{"compound": "Mg₃SSeTe(112̄0)", "space_group": "No. 156", "system": "10.6 Å film", "method": "DFT-r2SCAN", "remark": "doubtful: it includes the strain energy of another functional's geometry", "E_surf [J m⁻²]": 0.42}
{"compound": "MoWN(110)", "space_group": "No. 10", "system": "9.9 Å film", "method": "DFT-r2SCAN", "E_surf [J m⁻²]": 2.47}
{"compound": "Ru₂ThB₂(001)", "space_group": "No. 70", "system": "10.0 Å film", "method": "DFT-r2SCAN", "E_surf [J m⁻²]": 2.25}
{"compound": "Cu2O", "space_group": "Pn-3m", "system": "(111) surface, 4.9 Å film", "method": "DFT-r2SCAN", "E_surf [J m⁻²]": 0.97}
{"compound": "AlN", "space_group": "F-43m", "system": "(110) surface, 4.7 Å film", "method": "DFT-PBE", "E_surf [J m⁻²]": 2.30}
{"compound": "ordered In₀.₅Al₀.₅Sb(112̄0)", "space_group": "No. 156", "system": "6.8 Å film", "method": "DFT-PBEsol", "remark": "doubtful: it includes the strain energy of another functional's geometry", "E_surf [J m⁻²]": 0.48}
{"compound": "ordered W₀.₅Mo₀.₅(100)", "space_group": "No. 65", "system": "7.9 Å film", "method": "DFT-PBE", "E_surf [J m⁻²]": 3.66}
{"compound": "MgTe₃(100)", "space_group": "No. 113", "system": "7.8 Å film", "method": "DFT-r2SCAN", "remark": "doubtful: the cells may differ in a second way, such as a distortion that only some of them made, so their differences needn't come from the stated change", "E_surf [J m⁻²]": 0.02}
{"compound": "Cd₂MgTe₃(112̄0)", "space_group": "No. 156", "system": "7.0 Å film", "method": "SevenNet-0 (machine-learned potential)", "E_surf [J m⁻²]": 0.23}
{"compound": "In2GaP3", "space_group": "I-4m2", "system": "(100) surface, 8.2 Å film", "method": "SevenNet-0 (machine-learned potential)", "E_surf [J m⁻²]": 0.55}
{"compound": "NiAs-type vanadium monophosphide(101̄0)", "system": "10.7 Å film", "method": "DFT-r2SCAN", "remark": "doubtful: it includes the strain energy of another functional's geometry", "E_surf [J m⁻²]": 1.72}
{"compound": "MnCaSi(100)", "space_group": "No. 129", "system": "5.9 Å film", "method": "MACE-MPA-0 (machine-learned potential)", "E_surf [J m⁻²]": 1.10}